DFT results

Pd2Si on Ge(111) / r²SCAN with HSE06 band edges / Ec − EF at the interface 0.67 eV / EF − Ev at the interface -0.01 eV
WSi2(110)–monolayer PtSe2 interface / r²SCAN+rVV10 with HSE06 band edges (remark: this method failed a lab check: a barrier's change between two contacts, against spectra) / Ec − EF at the interface 0.883 eV / EF − Ev at the interface 0.858 eV
Ni3B on AlGaSb2(110) / r²SCAN with HSE06 band edges (remark: this method failed its lab check) / Ec − EF at the interface 0.39 eV / EF − Ev at the interface 0.45 eV
film of a-Zr0.7Lu0.3O1.85 on GaN / r²SCAN with hybrid band edges (remark: a learned potential made the glass; this method failed a lab check: barrier for electrons) / electron injection barrier 1.431 eV
orthorhombic Nb3B4(001) deposited on monoclinic InTaO4(010) / r²SCAN+rVV10 with HSE06 band edges (remark: this method failed a lab check: a barrier's change between two metals on one substrate) / Ec − EF at the interface 0.75 eV / EF − Ev at the interface 4.60 eV
Cmcm BaPd(010) on Pm-3m LaAlO3(110) / r²SCAN+rVV10 with HSE06 band edges (remark: this method failed a lab check: a barrier's change between two metals on one substrate) / Ec − EF at the interface 0.24 eV / EF − Ev at the interface 4.63 eV
tetragonal ZrSiSe(001) deposited on tetragonal Sr4As2O(001) / r²SCAN+rVV10 with HSE06 band edges (remark: this method failed a lab check: a barrier's change between two metals on one substrate) / Ec − EF at the interface 1.49 eV / EF − Ev at the interface 0.26 eV
amorphous La1O0.91N0.39 on GaAs / r²SCAN with hybrid band edges (remark: a learned potential made the glass; this method failed its lab check) / electron injection barrier 0.807 eV / hole injection barrier 0.76 eV
tetragonal TiAlN2(001) [rock salt (100)] deposited on tetragonal Ba2ZrO4(001) / r²SCAN+rVV10 with HSE06 band edges (remark: this method failed a lab check: a barrier's change between two metals on one substrate) / Ec − EF at the interface 0.05 eV / EF − Ev at the interface 4.56 eV
trigonal Ta2C(0001) deposited on orthorhombic YBO3(100) / r²SCAN+rVV10 with HSE06 band edges (remark: this method failed a lab check: a barrier's change between two metals on one substrate) / Ec − EF at the interface 2.29 eV / EF − Ev at the interface 4.82 eV
film of a-Al0.7P0.3O1.31N0.33 on GaN / r²SCAN with hybrid band edges (remark: a learned potential made the glass; this method failed a lab check: barrier for electrons) / electron injection barrier 3.023 eV
film of a-P0.7Ta0.3O2.5 on GaN / r²SCAN with hybrid band edges (remark: a learned potential made the glass; this method failed a lab check: barrier for electrons) / electron injection barrier 3.193 eV